| Crystal | Space group | System | Theory | Cell length a [Å] | Lattice constant b [Å] | Lattice parameter c [Å] | Mean nearest-neighbor distance dNN of the dopant site [Å] | Lattice volume change on a per-atom basis [%] |
|---|---|---|---|---|---|---|---|---|
| monoclinic Sr2CN2Cl2 | C2/m | sulfur incorporated on the nitrogen sublattice, 25% S | GGA-PBEsol | 9.674 | 4.459 | 7.286 | 1.728 | 7.427 |